Simulation summary

formula & case & functional & remark & result \\
\hline
a-InGaZnO$_4$ obtained at a quenching rate of 3 K ps⁻¹ & O atom (bonded to 1 In, 1 Ga and 1 Zn; 2.83 Å from the defect) at an O vacancy holding one H (charge -1; as H on metal; the missing O was bonded to 1 Ga and 2 Zn; nearest metals Ga at 1.8 Å, Zn at 2.0 Å, Zn at 2.7 Å, Ga at 3.0 Å and Ga at 3.3 Å) & DFT (r2SCAN) & such values missed their lab check; a learned potential made the glass; metals trap two of the electrons, and in HSE06 such forms are almost never as stable as charge +1; includes a lasting rearrangement of the glass & ¹⁷O quadrupolar coupling constant C_Q 4.62 MHz; asymmetry parameter of the nuclear quadrupole interaction 0.35 \\
a shorted capacitor of polar (Pca21) ZrO2 (001) between RuAl(110) electrodes & 8 cation planes thick, CsCl-type RuAl strained to fit the film, abrupt single-domain model, polarization counted from cubic fluorite & spin-polarized r²SCAN+rVV10 on geometries relaxed without spin & the same calculation in r2SCAN+rVV10 missed its lab check; includes any change in the interface's bonding & electron barrier with polarization pointing away from the electrode minus that with it pointing toward the electrode -0.19 eV \\
sublimation 1/2 Al2(dmap)2(Me)4(s) → AlC7H18NO(g) & molecular crystal, space group P21/c, 4 formula units per primitive cell, hypothetical packing copied from the In analogue, an ordered model of a disordered crystal & PBE0-D4//rev-vdW-DF2 & the same calculation in rev-vdW-DF2 missed its lab check on differences between like compounds & energy of sublimation in the static-lattice approximation 115.0 kJ mol⁻¹; Δ$_{sub}$H at 298 K (approximated by static Δ$_{sub}$E − 2RT) 110.0 kJ mol⁻¹ \\
Th at the Σ3 (111)[1-10] symmetric tilt grain boundary in fcc Ir & one solute atom per 0.77 nm² & DFT (r2SCAN) & only its sign was checked against measurements & Rice-Wang ΔW$_{sep}$ per solute, most favorable free-surface site on either side of the fracture (< 0 embrittling) -4.16 eV; ΔW$_{sep}$ (solute at its lowest-energy fracture-surface site) -0.87 J m⁻² \\